First-principles data

## am-InGaZnO4, O atom (neighbours Zn at 1.96 Å (which has 4 O), Ga at 2.07 Å (5 O), In at 2.28 Å (6 O), In at 2.31 Å (5 O); 2.84 Å from the defect) at an O vacancy holding two H (charge +1; as one H on metal and a hydroxyl; the missing O was bonded to 1 In and 2 Ga; nearest metals Ga at 2.0 Å, Ga at 2.2 Å, In at 2.3 Å, Zn at 2.9 Å and Zn at 3.0 Å)
LAK on r2SCAN geometries results
remark: not checked against measurements; a learned potential made the glass; it may ionize in a larger cell; this form is never the stable one in HSE06
isotropic ¹⁷O hyperfine coupling: -67.4 MHz
principal ¹⁷O hyperfine value (smallest in size): -59.8 MHz
principal ¹⁷O hyperfine value (middle in size): -59.9 MHz
principal ¹⁷O hyperfine value (largest in size): -82.5 MHz

## surface-hydroxylated m-HfO2(-111) (2.3 OH_t and 2.3 OH_br per nm²), N atom (bonded to C and N, and to Hf of the surface) of intact adsorbed 1,2,4-triazole, areal coverage of 0.76 per square nanometer
r2SCAN ΔSCF on r2SCAN+rVV10 geometries results
remark: its lab check passed, but had no case like this
core-level N 1s binding energy (from the vacuum level of the adsorbate-free surface, calibrated to one measured line): 405.43 eV

## a-SiO2 with a surface OH coverage of 4.1 per nm², Mo(CO)6 adsorbed on a full inhibitor layer of HCOOH (bound by HCOOH + OH* → CHO2* + H2O; 4.1 per nm²), simulation cell cross-section 1.45 nm²
transition-state theory on ωB97M-V//r2SCAN+rVV10 results
remark: not checked against measurements; one patch of a glass that a learned potential made; the slab has a lower form; with estimated vibrations
Arrhenius activation energy of molecular desorption (250 °C): 0.47 eV
log10 of the rate constant of molecular desorption in s⁻¹ (150 °C): 10.8
log10 of the rate constant of molecular desorption in s⁻¹ (250 °C): 11.9
log10 of the rate constant of molecular desorption in s⁻¹ (350 °C): 12.6

## a-InGaZnO (In:Ga:Zn = 1:3:2), Zn atom (bonded to 4 O; 2.79 Å from the defect) at interstitial H (charge -1; as H on metal; nearest metals Ga at 1.6 Å, Ga at 2.5 Å, Zn at 2.8 Å, Zn at 2.9 Å and Zn at 3.4 Å)
HSE06 on r2SCAN geometries results
remark: such values missed their lab check; a learned potential made the glass; usually not the lowest form at this charge; includes a lasting rearrangement of the glass
quadrupole coupling C_Q of ⁶⁷Zn: -14.0 MHz